crystal & space group & case & method & remark & result \\
\hline
a-InGaZnO4 model prepared by cooling at 3 K/ps & - & Ga atom (neighbours O at 1.78, 1.83, 1.85 and 1.95 Å; nearest metal Ga at 3.00 Å; 3.45 Å from the defect) at interstitial H (charge +1; as a hydroxyl; nearest metals In at 2.6 Å, In at 2.6 Å, In at 2.6 Å, Zn at 2.7 Å and Zn at 3.0 Å) & r2SCAN & such values missed their lab check; a learned potential made the glass; the sign means little, as η is near 1 & gallium-71 quadrupolar coupling C_Q -30.2 MHz; asymmetry parameter η of the electric field gradient tensor 0.94 \\
Al(C2H5)3 adsorbed on Al-terminated Al3Ti(110) precovered with 7.1 CH3 per nm² & - & 1.4 nm² cell & rev-vdW-DF2 & the layer has a lower arrangement that the search missed; the search may have missed a lower arrangement of the layer; the layer is metastable; a rough estimate, and no saddle; the path's top lies elsewhere & adlayer penetration energy, referenced to the gas-phase molecule 0.91 eV \\
alpha-quartz SiO2 & P3_221, no. 154 & S_O–C_Si pair, most stable geometry for each charge state & DD-r2SCAN & the supercell may bias an open shell's anisotropy; not checked against measurements & lowest diagonal component of the elastic dipole tensor in its principal axes, for charge state +1 and a Fermi level at the valence band edge (positive if it swells the crystal) -8.7 eV; intermediate principal component of the defect elastic dipole in charge state +1, Fermi energy at the valence-band maximum, positive for a defect that expands the host -5.6 eV; largest eigenvalue of the defect force-dipole tensor at charge +1, with the Fermi level at the valence band edge (positive when the defect expands the lattice) 13.6 eV \\
a-InGaO (In:Ga = 1:1) & - & O atom (bonded to 1 In and 2 Ga; 3.79 Å from the defect) at interstitial H (charge -1; as H on metal; nearest metals In at 1.8 Å, In at 2.2 Å, In at 2.5 Å, Ga at 3.0 Å and Ga at 3.2 Å) & LAK on r2SCAN geometries & such values missed their lab check; a learned potential made the glass; usually not the lowest form at this charge & ¹⁷O C_Q 5.21 MHz \\
monoclinic HfO2 & - & La_Hf–In_Hf pair, charge -1, spin 1/2, about C1 symmetry, nucleus: Hf with 7 O at 2.05 to 2.21 Å, 2.18 Å from the atom with the most spin & r2SCAN on HSE06 geometries & this charge is never the stable one; the isotropic part lacks core polarization & isotropic component of the ¹⁷⁷Hf hyperfine tensor -9.04 MHz; ¹⁷⁷Hf dipolar HFC A_dip (A∥ = A_iso + 2A_dip) -0.47 MHz \\
AlN & - & N_i–Ga_Al pair, charge +1, spin 1, about Cs symmetry, nucleus: Ga with 4 N at 1.89 to 1.96 Å, part of the defect, 1.96 Å from the atom with the most spin & r2SCAN on HSE06 geometries & the isotropic part lacks core polarization; in a test radical the isotropic part was over 25% off the all-electron value & isotropic hf interaction constant a of ⁶⁹Ga 53.2 MHz; axial hyperfine coupling constant b of ⁶⁹Ga (with A∥ = a + 2b) 11.1 MHz \\
Si & Fd-3m & ordered alloy with S on 1 of 16 Si sites, neutral Si15S cell of symmetry R3m, in tension along [111], other stresses relaxed & r2SCAN & the cell distorts with no load, and only one orientation of that was followed; a metastable form, as the cell has a lower one with no load & strain energy at 1% tensile strain 1.0 meV atom⁻¹; strain energy at 2.5% tensile strain 6.0 meV atom⁻¹; strain energy at 5% tensile strain 23.3 meV atom⁻¹; strain energy at 7.5% tensile strain 50.8 meV atom⁻¹ \\
Ge vacancy defect near the (001) Ge/HfO2 interface & - & Ge side of interface 1 (upper Ge(001) face adjoining HfO2), depth 1.8 Å, site with 4 Ge neighbors & HISS & one site in one model; one charge is only metastable; includes a wider rearrangement of the stack; not converged with the cell's size; the same calculation in HSE06 missed its lab check & (+1/0) charge transition level above the Ge VBM 2.40 eV; (-2/-3) charge transition level above the Ge VBM 2.53 eV; (-2/-4) charge transition level above the Ge VBM 1.99 eV; (-3/-4) charge transition level above the Ge VBM 1.44 eV \\
GaN & - & P_N–Be_Ga pair, most stable geometry for each charge state & DD-r2SCAN & not checked against measurements & lowest diagonal component of the elastic dipole tensor in its principal axes, for charge state -1 and a Fermi level at the valence band edge (positive if it swells the crystal) 6.8 eV; intermediate principal component of the defect elastic dipole in charge state -1, Fermi energy at the valence-band maximum, positive for a defect that expands the host 9.2 eV; largest eigenvalue of the defect force-dipole tensor at charge -1, with the Fermi level at the valence band edge (positive when the defect expands the lattice) 11.9 eV \\
polar orthorhombic (Pca21) Hf0.5Zr0.5O2 with Ce on 12.5% of the cation sites & - & (111) film at 0% biaxial strain, one quasi-random Hf14Zr14Ce4O64 cell, uniform polarization reversal through the tetragonal structure & r2SCAN+rVV10 & this method missed its lab check; real films switch at far lower fields & intrinsic coercive field from the maximum slope of the switching path, forward 10.3 MV/cm; backward-switching intrinsic E_c, from the steepest gradient of the energy–polarization path 10.0 MV/cm \\
ordered Ga0.25Al0.75P & P-43m, no. 215 & Cr_Al center, alloy with ordered site occupancies & r2SCAN with HSE06 band edges & this method missed its lab check & q_max (stable charge states) 1 e \\
wurtzite AlN alloyed with Ca and Sn at 25% and 25% of the cation sites, respectively & - & fully relaxed Al24Ca12Sn12N48 supercell, one special quasi-random structure & HSE06 & this method missed its lab check & calculated VBM–CBM gap (counting any defect levels) 1.52 eV \\
amorphous In-Ga-Zn oxide (In:Ga:Zn = 2:1:2) & - & O atom (bonded to 2 In and 1 Zn; 2.95 Å from the defect) at an O vacancy (charge +2; the missing O was bonded to 2 In, 1 Ga and 1 Zn; nearest metals Zn at 2.0 Å, Ga at 2.5 Å, In at 2.6 Å, In at 2.7 Å and Ga at 2.8 Å) & HSE06 on r2SCAN geometries & such values missed their lab check; a learned potential made the glass & ¹⁷O C_Q 5.75 MHz \\
clean Ru(0001) surface & - & O atom (bonded to C and Hf) of intact adsorbed Hf(OiPr)4, 0.63 nm⁻² coverage & RPBE ΔSCF on r2SCAN+rVV10 geometries & its lab check passed, but had no case like this & O 1s binding energy (referenced to the Fermi level, calibrated to one measured line) 530.90 eV \\
V_O in an Mo(110)/m-HfO2(010)/Mo(110) stack & - & in m-HfO2, 9.2 Å from the outermost atomic plane of the electrode at interface 1, coordinated by 4 Hf, 9.4×10¹³ cm⁻² & HSE06 & one site in one model; not checked against measurements & formation energy with E_F at the electrode Fermi level, relative to O2 molecules 6.47 eV; reaction energy for O scavenging from this site by the electrode, interstitial incorporation in its interior (negative = exothermic) 5.99 eV; reaction energy for moving this site's oxygen atom to the nearer interface (negative = exothermic) 2.05 eV \\
diamond(111), with one H on each top C atom, after adsorbing 1.1 HF per nm² & - & 0.88 nm² surface cell & r2SCAN+rVV10 & a rebuilt layer, which a real surface needn't reach; from a provisional projection; this coverage is unstable against its neighbours, or a lower structure was missed & mean H-C ICOHP for added H bonded to 1 C -10.28 eV; mean H-C bond order (ICOBI) for added H bonded to 1 C 0.85 \\